We ran optB86b-vdW on v(Se)^{0} (site 2 of 5) in CdZn5SSe5 [No. 8] (36-atom cell, μi = μi(pure element)) (remark: doubtful: it includes the strain energy of another functional's geometry) and found that its formation energy is 2.72 eV. When v(Ti)^{0} in Ti4MoAl3 [No. 123] (32-atom cell, μi = μi(pure element)) is calculated with r2SCAN+D3(BJ)-ATM, the formation energy is 1.98 eV. We ran SCAN on v(Ti)^{0} in TiCrAl6 [No. 123] (32-atom cell, μi = μi(pure element)) (remark: doubtful: it includes the strain energy of another functional's geometry) and found that its formation energy is 2.63 eV. When v(Sc)^{0} (site 2 of 3) in Sc5AsSe4 [No. 71] (30-atom cell, μi = μi(pure element)) is calculated with LDA (remark: doubtful: it includes the strain energy of another functional's geometry), the formation energy is 1.08 eV. When v(Al)^{0} (site 3 of 3) in Ca2PtPd3Al4 [No. 115] (30-atom cell, μi = μi(pure element)) is calculated with MACE-MPA-0 (machine-learned potential), the formation energy is 1.77 eV. We ran SevenNet-0 (machine-learned potential) on F(i)^{0} in Ga6AsSb5 [No. 5] (36-atom cell, μi = μi(pure element)) and found that its formation energy is -2.02 eV. When a neutral Ge-on-Al antisite (next to 3 Ge and 1 Pt) in Y2PtAl6Ge4 [R-3m] (52-atom cell, from the pure elements) is calculated with PET-OMat-S (machine-learned potential), the formation energy is 0.86 eV. When a neutral O vacancy in Zr4C3O [Cmmm] (32-atom cell, from the pure elements) is calculated with LDA (remark: doubtful: it includes the strain energy of another functional's geometry), the formation energy is 5.80 eV. We ran LDA on a neutral In-on-Sc antisite (site 3 of 5) in Sc5In2GaN8 [Cm] (32-atom cell, from the pure elements) (remark: doubtful: it includes the strain energy of another functional's geometry) and found that its formation energy is 4.80 eV. When a neutral Y-on-Mg antisite in MgY2N [P63/mmc] (32-atom cell, from the pure elements) is calculated with r2SCAN, the formation energy is -0.07 eV. We ran HSE06 on a neutral Ge vacancy in Y2Ge2Bi [P4/mbm] (30-atom cell, from the pure elements) (remark: doubtful: it includes the strain energy of another functional's geometry) and found that its formation energy is 0.69 eV. We ran LDA on v(Sr)^{0} in BaSrSi [No. 216] (24-atom cell, μi = μi(pure element)) (remark: doubtful) and found that its formation energy is 2.14 eV. When a neutral W vacancy in WPd5Cu4 [P4/mmm] (40-atom cell, from the pure elements) is calculated with SevenNet-l3i5 (machine-learned potential), the formation energy is 1.04 eV. When v(Ni)^{0} in Ca3Ni4Sn4 [No. 217] (33-atom cell, μi = μi(pure element)) is calculated with vdW-DF-C09 (remark: doubtful: it includes the strain energy of another functional's geometry), the formation energy is 0.74 eV. When Te(Ga)^{0} in In2GaTe2Se [No. 107] (30-atom cell, μi = μi(pure element)) is calculated with r2SCAN, the formation energy is 0.77 eV. When a neutral H vacancy (14-fold site) in Sr7H12Br2 [P-6] (63-atom cell, from the pure elements) is calculated with MACE-MPA-0 (machine-learned potential), the formation energy is 1.10 eV. When v(Ti)^{0} (site 3 of 4) in Ti9ZnIn2 [No. 123] (24-atom cell, μi = μi(pure element)) is calculated with LDA (remark: doubtful: it includes the strain energy of another functional's geometry), the formation energy is 1.96 eV. When a neutral Ni-on-In antisite (next to 6 In, 2 Ni and 6 Rh) in Rh5NiIn6 [P2/m] (24-atom cell, from the pure elements) is calculated with r2SCAN, the formation energy is 1.32 eV. When v(O)^{0} (4-fold site) in BaNiSe2O8 [No. 148] (36-atom cell, μi = μi(pure element)) is calculated with SOGGA11 (remark: doubtful: it includes the strain energy of another functional's geometry), the formation energy is 0.94 eV. We ran HSE06 on a neutral Mn-on-Sc antisite in Sc2MnNi2 [C2/m] (30-atom cell, from the pure elements) (remark: doubtful: it includes the strain energy of another functional's geometry) and found that its formation energy is 0.66 eV. We ran HSE06 on v(Sc)^{0} in ScFe4Ga [No. 216] (24-atom cell, μi = μi(pure element)) (remark: doubtful: it includes the strain energy of another functional's geometry) and found that its formation energy is 3.22 eV. When a neutral Cu vacancy (site 1 of 2) in AuCu3 [I4/mmm] (32-atom cell, Cu-rich) is calculated with BEEF-vdW (remark: doubtful: it includes the strain energy of another functional's geometry), the formation energy is 0.53 eV. When P(i)^{0} in In2GaAlP4 [No. 6] (32-atom cell, μi = μi(pure element)) is calculated with r2SCAN+rVV10, the formation energy is 3.39 eV. When v(Te)^{0} (site 5 of 5) in ordered ZnSe0.375Te0.625 [No. 8] (32-atom cell, μi = μi(pure element)) is calculated with r2SCAN (remark: doubtful: it includes the strain energy of another functional's geometry), the formation energy is 3.37 eV. When v(As)^{0} (site 1 of 2) in ordered GaP0.5As0.5 [No. 26] (32-atom cell, μi = μi(pure element)) is calculated with LDA (remark: doubtful: it includes the strain energy of another functional's geometry), the formation energy is 3.21 eV. When H(i)^{0} in Sr5Sn3 [No. 69] (32-site supercell, μ_Sn at the Sn-rich limit) is calculated with HSE06 (remark: doubtful: it includes the strain energy of another functional's geometry), the formation energy is -0.61 eV. When v(Ba)^{0} (14-fold site) in Ba2AlSiP [No. 2] (30-atom cell, μi = μi(pure element)) is calculated with PBEsol, the formation energy is 3.95 eV. When H(i)^{0} in Zr3Nb2N5 [No. 12] (30-atom cell, μi = μi(pure element)) is calculated with OFR2 (remark: doubtful: it includes the strain energy of another functional's geometry), the formation energy is 1.26 eV. When a neutral Al-on-Co antisite in CoAl3 [P63/mmc] (32-atom cell, Al-rich) is calculated with AM05 (remark: doubtful: it includes the strain energy of another functional's geometry), the formation energy is 2.37 eV. When S(W)^{0} (site 2 of 3) in NbW3S7Se [No. 156] (36-atom cell, μi = μi(pure element)) is calculated with r2SCAN+D3(BJ), the formation energy is 5.75 eV. When a neutral Si interstitial in Ge5Si3 [Amm2] (48-atom cell, Ge-rich) is calculated with r2SCAN, the formation energy is 4.03 eV. When a neutral Ge vacancy (site 1 of 8) in Ge2Si [Cm] (72-atom cell, Ge-rich) is calculated with HSE06 (remark: doubtful: it includes the strain energy of another functional's geometry), the formation energy is 3.49 eV.